crystal & system & functional & remark & calculated bandgap from the top of the filled bands to the bottom of the empty bands in the doped cell, on the sampled k-mesh [eV] \\
\hline
hexagonal SiC (4H, P6₃mc) with 3.0×10²¹ Se atoms/cm³ occupying 6.25% of the Si positions & periodic supercell, dopant charge state q = 0, k site next to 4 C, undoped r2SCAN cell parameters, site point group C$_{s}$, SOC not included & LAK on r2SCAN geometries & not checked against measurements; another form is close in energy, and other methods may prefer it & 0.279 \\
F-43m InSb containing 4.5×10²⁰ cm⁻³ of B_In defects (3.12% of In sites) & periodically arranged neutral impurities, cell dimensions from r2SCAN+rVV10 for the undoped crystal, no spin-orbit interaction & r2SCAN meta-GGA & not checked against measurements; the doped cell's gap is inverted; the doped cell is a semimetal & 0.000 \\